With r²SCAN with spin–orbit coupling, we obtain for calcite-type NaNO$_3$ an energy separation of the spin-split valence bands of 0.00 meV, a k-linear spin-splitting coefficient of the valence band of 0.00 eV Å, a CB spin splitting of 0.00 meV and a spin-splitting coefficient α$_{CB}$ of 0.00 eV Å.
With r²SCAN with spin–orbit coupling, we obtain for triclinic C$_{10}$H$_{18}$N$_2$O$_7$Zn (space group #2) an energy separation of the spin-split valence bands of 0.00 meV, a k-linear spin-splitting coefficient of the valence band of 0.00 eV Å, a CB spin splitting of 0.00 meV and a spin-splitting coefficient α$_{CB}$ of 0.00 eV Å.
Calculations on monohydrocalcite (CaCO$_3$·H$_2$O) with r²SCAN with spin–orbit coupling yield an energy separation of the spin-split valence bands of 0.00 meV and a CB spin splitting of 0.00 meV.
With r²SCAN with spin–orbit coupling, we obtain for Rb4H3Cl (space group Cmmm) an energy separation of the spin-split valence bands of 0.00 meV, a k-linear spin-splitting coefficient of the valence band of 0.00 eV Å, a CB spin splitting of 0.00 meV and a spin-splitting coefficient α$_{CB}$ of 0.00 eV Å.
With r²SCAN with spin–orbit coupling, we obtain for tetragonal Zr$_3$Ni$_4$Bi$_4$ (space group #121) an energy separation of the spin-split valence bands of 41 meV, a k-linear spin-splitting coefficient of the valence band of 0.56 eV Å, a CB spin splitting of 0.00 meV and a spin-splitting coefficient α$_{CB}$ of 0.08 eV Å.
With r²SCAN with spin–orbit coupling, we obtain for trigonal InGaZrBr$_6$ (space group #163) an energy separation of the spin-split valence bands of 0.00 meV, a k-linear spin-splitting coefficient of the valence band of 0.00 eV Å, a CB spin splitting of 0.00 meV and a spin-splitting coefficient α$_{CB}$ of 0.00 eV Å.
Calculations on orthorhombic RaBe$_2$Si$_2$O$_7$ (space group #31) with r²SCAN with spin–orbit coupling yield an energy separation of the spin-split valence bands of 38 meV, a CB spin splitting of 0.00 meV and a spin-splitting coefficient α$_{CB}$ of 0.08 eV Å.
Calculations on orthorhombic YInTe$_2$ (space group #59) with r²SCAN with spin–orbit coupling yield an energy separation of the spin-split valence bands of 0.00 meV, a k-linear spin-splitting coefficient of the valence band of 0.00 eV Å, a CB spin splitting of 0.00 meV and a spin-splitting coefficient α$_{CB}$ of 0.00 eV Å.
With r²SCAN with spin–orbit coupling, we obtain for rhombohedral KLiSr$_2$Cl$_6$ (space group #146) an energy separation of the spin-split valence bands of 0.00 meV and a CB spin splitting of 0.00 meV.
With r²SCAN with spin–orbit coupling, we obtain for triclinic C$_4$H$_8$MgN$_2$O$_8$S (space group #2) an energy separation of the spin-split valence bands of 0.00 meV, a k-linear spin-splitting coefficient of the valence band of 0.00 eV Å, a CB spin splitting of 0.00 meV and a spin-splitting coefficient α$_{CB}$ of 0.00 eV Å.
Calculations on tetragonal MgS (space group #136) with r²SCAN with spin–orbit coupling yield an energy separation of the spin-split valence bands of 0.00 meV, a k-linear spin-splitting coefficient of the valence band of 0.00 eV Å, a CB spin splitting of 0.00 meV and a spin-splitting coefficient α$_{CB}$ of 0.00 eV Å.
With r²SCAN with spin–orbit coupling, we obtain for Li4Ca(BO3)2 (space group Pnnm) an energy separation of the spin-split valence bands of 0.00 meV, a k-linear spin-splitting coefficient of the valence band of 0.00 eV Å, a CB spin splitting of 0.00 meV and a spin-splitting coefficient α$_{CB}$ of 0.00 eV Å.
Calculations on triclinic C$_{19}$H$_{15}$N$_2$P (space group #2) with r²SCAN with spin–orbit coupling yield an energy separation of the spin-split valence bands of 0.00 meV, a k-linear spin-splitting coefficient of the valence band of 0.00 eV Å, a CB spin splitting of 0.00 meV and a spin-splitting coefficient α$_{CB}$ of 0.00 eV Å.
With r²SCAN with spin–orbit coupling, we obtain for W2MoSe2S4 (space group P-6m2) an energy separation of the spin-split valence bands of 0.00 meV and a CB spin splitting of 26 meV.
With r²SCAN with spin–orbit coupling, we obtain for monoclinic Cs$_2$SbHCl$_6$ (space group #8) an energy separation of the spin-split valence bands of 8 meV, a CB spin splitting of 11 meV and a spin-splitting coefficient α$_{CB}$ of 0.14 eV Å.
Calculations on triclinic C$_{24}$H$_{12}$Br$_2$F$_8$N$_6$O$_2$ (space group #2) with r²SCAN with spin–orbit coupling yield an energy separation of the spin-split valence bands of 0.00 meV, a k-linear spin-splitting coefficient of the valence band of 0.00 eV Å, a CB spin splitting of 0.00 meV and a spin-splitting coefficient α$_{CB}$ of 0.00 eV Å.